Simulation summary

With r²SCAN, we obtain for Pd6Ag2BP (R-3) an imaginary dielectric function ε_2 (interband only) at 0.5 eV of 52, an imaginary dielectric function ε_2 (interband only) at 0.75 eV of 36, an imaginary dielectric function ε_2 (interband only) at 1 eV of 27, an imaginary dielectric function ε_2 (interband only) at 1.25 eV of 24, an imaginary dielectric function ε_2 (interband only) at 1.5 eV of 24 and an imaginary dielectric function ε_2 (interband only) at 2 eV of 20.